Computed values

We ran DFT (r2SCAN) on Y on the Hf site next to N on the O site in o-hafnium oxide (space group Pca21) (lowest-energy structure taken separately for each charge) (remark: the supercell may bias an open shell's anisotropy; not checked against measurements) and found that its P_min (q = +1, EF at VBM), lowest principal value of the elastic dipole tensor Pij (P > 0 for expansion) is 8.6 eV, its middle eigenvalue of the elastic dipole tensor, charge state +1, EF at the valence band maximum (positive for lattice expansion) is 16.5 eV and its largest eigenvalue of the defect force-dipole tensor at charge +1, with the Fermi level at the valence band edge (positive when the defect expands the lattice) is 24.9 eV.
We ran DFT (PBEsol) on an adsorbed Ag monomer at a type-B step (triangular microfacet) on Ti(0001) and found that its minimum Ti distance at the step's foot is 2.72 Å and its magnitude of the Hirshfeld-partitioned spin moment at the step foot is 0.00 μB.
We ran one-shot HSE06 on r2SCAN+rVV10 orbitals and geometries on a (100) slab in vacuum with 6 cation layers cleaved from bulk α-PbO2-type TiO2 (space group Pbcn) (indices for (a, b, c) = (4.5, 5.5, 4.9) Å, 1 HF(ads) per 27 Å² on each side) (remark: not checked against measurements) and found that its surface formation energy (mean of both faces, relative to the crystal and free HF at 0 K) is 0.22 J m⁻² and its integral adsorption energy per HF, starting from the uncovered film (negative for exothermic uptake) is -1.785 eV.
We ran DFT (r2SCAN) on an O vacancy with added NH near the interface of SiO2 on Si(001) (model 2) (d_int = 0.2 Å (in a-SiO2, from interface #1)) (remark: one site in one model; shallow levels aren't counted) and found that its q for all EF within the Si band gap is 0.00 e.
We ran rev-vdW-DF2 on the band of the bend of NH bonded to three Al (the higher in wavenumber of 2 such; one mode per cell) at the reacting site before the step O-H* + MoO2Cl2 → O-MoO2Cl* + HCl on AlN(10-10) slab with a single H adsorbed on every top-layer N and a single OH on every top-layer Al (computational cell 0.9 nm² in area) (remark: not checked against measurements) and found that its IIR per cell (E ⊥ surface) is 0.0 km/mol.
When Ir on the Li site in ferroelectric lithium niobate is calculated with DD-RSH-CAM, the nearest-neighbour distance dNN of Ir (neighbour: O), charge +6 is 1.82 Å, the iridium displacement from the lattice site in the +6 charge state is 0.30 Å, the nearest-neighbour distance dNN of Ir (neighbour: O), charge +5 is 1.87 Å, the iridium displacement from the lattice site in the +5 charge state is 0.22 Å, the nearest-neighbour distance dNN of Ir (neighbour: O), charge +4 is 1.85 Å and the iridium displacement from the lattice site in the +4 charge state is 0.25 Å.
When the Cl-O pair (Cl off-centre on a vacant Al site and interstitial O) in CuAl2 (space group I4/mcm) (θ phase structure, 96-site supercell, 2.80 Å apart, sharing 1 host neighbour, Cl beside 3 Al, O beside 3 Al) is calculated with PBEsol on rescaled r2SCAN geometries (remark: not checked against measurements; the lone Cl has another site of nearly the same energy; may include binding to the vacancy beside Cl; may not be converged with the k-mesh), the E_bind (> 0 attractive, < 0 repulsive) is -0.041 eV.
We ran PBEsol ΔSCF on r2SCAN+rVV10 geometries on a Xe atom (no bond to the surface) of reacted XeF2 (split into Xe (with no bond to the surface), F (on Ga) and F (on As)) on clean (110)-oriented In0.5Ga0.5As surface (adsorption density 0.69 nm⁻²) (remark: its lab check passed, but had no case like this; the alloy is an ordered stand-in; other products may be lower) and found that its Xe 3d5/2 core ionization energy (relative to the vacuum level of the surface with no adsorbate, calibrated using one experimental peak) is 675.08 eV.